| compound | space group | case | method | remark | substitution energy [eV] |
|---|---|---|---|---|---|
| Bi$_{2}$Pb$_{2}$KCs | Cm, monoclinic | Sn on the Bi site, 1/12 substitution | r2SCAN+rVV10 | doubtful: it includes the strain energy of another functional's geometry | 0.39 |